compound & system & theory & remark & result \\
\hline
clean p(2×2) Si(100) with tilted (buckled) surface dimers and adsorbed SiF2 & coverage 0.85 per nm², intact & r2SCAN+rVV10 & this method missed its lab check & adsorption energy (negative if bound) -2.46 eV \\
O3 adsorbed on hydroxylated rutile SnO2(110), with 4.7 terminal OH and 4.7 bridging OH per nm² & coverage 0.78 per nm², intact & HSE06-D3//r2SCAN+rVV10 & not checked against measurements; depends on the slab's thickness & adsorption energy (negative if bound) -0.20 eV \\
C2H4 adsorbed on an amorphous Al2O3 surface carrying 7.2 F per nm² & coverage 0.90 per nm², intact & RPBE-D3//r2SCAN+rVV10 & not checked against measurements; one small patch, and a learned potential made the glass; the surface is metastable, as it has a lower form & adsorption energy (negative if bound) -0.69 eV \\
H2S adsorption complex on clean Cu(111) & coverage 1.14 per nm², intact & RPBE & the same calculation in r2SCAN+rVV10 missed its lab check & adsorption energy (negative if bound) -0.03 eV \\
TiI4 adsorbed on the Si-terminated TiSi(210) surface (b < c < a) & - & r2SCAN+rVV10//rev-vdW-DF2 & the same calculation in rev-vdW-DF2 missed its lab check & adsorption energy (negative if bound) -3.07 eV; formation energy (against Ti(s), HI(g) and H2(g)) -7.84 eV \\
AlMe3 adsorbed on β-Si3N4(0001) with 6.0 F and 6.0 NH per nm² & coverage 0.67 per nm², intact & HSE06-D3//r2SCAN+rVV10 & not checked against measurements; counts from the monomer, though the vapour can be largely dimers; at best metastable, as a reacted form is lower in r2SCAN+rVV10 & adsorption energy (negative if bound) -0.76 eV \\
pyridine adsorbed on α-cristobalite SiO2(101) with 4.9 Si-CH3 per nm² & coverage 0.61 per nm², intact & RPA@PBEsol//r2SCAN+rVV10 & not checked against measurements & adsorption energy (negative if bound) -0.27 eV \\
Hf(NMe2)4 adsorbed on GaN(0001), with NH2 on three in four of the top Ga atoms and NH3 on the rest & coverage 0.95 per nm², intact & RPBE-D3//r2SCAN+rVV10 & not checked against measurements; the slab has an unscreened polarization field & adsorption energy (negative if bound) -0.71 eV \\